Calculated properties

In4YSc3N8 (P3m1), -3% biaxial strain in the (11-20) plane, other dimensions held
functional: LAK
calculated Eg (direct): 1.516 eV

BaPbHf2O6 (Pmm2)
functional: PBE0@PBE
calculated band gap: 5.71 eV

HfZr2SiO8 (Pmmm)
functional: PBEsol
reciprocal of the direction-averaged inverse hole effective mass: 2.448 m_e

Ta3W2C5 (#12)
functional: r2SCAN
ΔHf: -0.34 eV per atom

ordered Sn0.125Si0.875C (#156)
functional: PW91
reciprocal of the direction-averaged inverse hole effective mass: 0.622 m_e

YAlO3 (R32), at 6 GPa
functional: HSE06
calculated band gap: 6.01 eV

CoCu (P-6m2), +0.8% biaxial strain in the (10-10) plane
functional: MEAM (force field)
E_strained − E_unstrained: 1.300 meV atom⁻¹
average of the two in-plane principal stresses (tension taken as positive): 2.215 GPa

Ag2In2Si (Cm), at 8 GPa
functional: PBEsol
DOS near EF (about ±0.2 eV): 0.343 states/eV per atom